DFT results

We ran MACE-MPA-0 (machine-learned potential) on pyrochlore lutetium titanate (-3% biaxial strain in the (001) plane) and found that its volume is 11 Å³ per atom.